Simulation summary

| formula | symmetry | system | theory | remark | γ_surf [J m⁻²] |
|---|---|---|---|---|---|
| (010) monoclinic MnCu₇Al₂Si₂ surface | P2/c | - | DFT-r2SCAN | - | 1.18 |
| Ba4Mn2TiSbO11 | I41md | (101) surface | DFT-r2SCAN | may be polar | 0.97 |
| Mg2HgCdTe4 | Pmn21 | (120) surface | r2SCAN+rVV10 | - | 0.33 |
| (100) cubic Fe₃MoO₆ surface | Ia3̄ | - | DFT-r2SCAN | - | 1.09 |
| (211) cubic Fe₁₁Co₂Rh₃ surface | Pm3̄m | - | DFT-r2SCAN | - | 2.63 |
| (201) tetragonal K₂MnV₂O₇ surface | P4̄2₁m | - | r2SCAN+U | perhaps lowered by a distortion | 0.54 |
| NaCaNdF6 | P3 | (01-11) surface | DFT-r2SCAN | - | 0.73 |
| (211) tetragonal LiGaSiSe₄ surface | I4̄ | - | DFT-r2SCAN | may be polar | 0.46 |
| Mn3TeO6 | R3 | (10-17) surface | r2SCAN+U | - | 0.93 |
| Cr4Co7Ga3 | R-3m | (11-20) surface | DFT-r2SCAN | - | 2.28 |
| (001) monoclinic Y₄N₂SeS₂ surface | C2/m | - | DFT-r2SCAN | - | 0.83 |
| (213̄0) hexagonal ZrN surface | P6₃/mmc | - | DFT-r2SCAN | - | 2.49 |
| Mn2NbAl | Fm-3m | (210) surface | DFT-r2SCAN | - | 1.99 |
| (011̄2) rhombohedral MgScHfTiO₆ surface | R3 | - | DFT-r2SCAN | may be polar | 1.44 |
| (202̄1) hexagonal ScZn₂ surface | P6₃/mmc | - | DFT-r2SCAN | - | 1.43 |
| (010) orthorhombic BeB₂O₄ surface | Pna2₁ | - | DFT-r2SCAN | - | 1.33 |